Simulation summary

MnPd9Au2 (space group P4/mmm, tetragonal), Pt substitutional on Au (PtAu), 1 in 8
functional: r2SCAN
substitution energy: 0.2 eV

HfNiSi2 (space group P4/nmm, tetragonal), Fe substitutional on Ni (FeNi), 1 in 8
functional: MACE-MPA-0 (machine-learned potential)
substitution energy: 0.4 eV

Sc5ZrRu6 (space group C2/m, monoclinic), Ta substitutional on Sc (TaSc) (site 3 of 3), 1 in 10
functional: LDA
remark: doubtful: it includes the strain energy of another functional's geometry
substitution energy: -0.6 eV

ZrCo3Si2 (space group P6/mmm, hexagonal), Ga substitutional on Si (GaSi), 1 in 12
functional: HSE06
substitution energy: 1.3 eV

Sn2Si2Ge3 (space group Cm, monoclinic), Ga substitutional on Sn (GaSn) (site 2 of 4), 1 in 12
functional: PBEsol
substitution energy: -0.2 eV

ErCoIn5 (space group P4/mmm, tetragonal), Pd substitutional on Co (PdCo), 1 in 4
functional: r2SCAN
remark: doubtful: it includes the strain energy of another functional's geometry
substitution energy: -1.4 eV

CaLa5S8 (space group I-4, tetragonal), Sr substitutional on La (SrLa) (site 1 of 2), 1 in 10
functional: PBEsol
substitution energy: 0.0 eV

SnGe6Se3Te4 (space group Cm, monoclinic), Cu substitutional on Sn (CuSn), 1 in 4
functional: r2SCAN
remark: doubtful: it includes the strain energy of another functional's geometry
substitution energy: 0.6 eV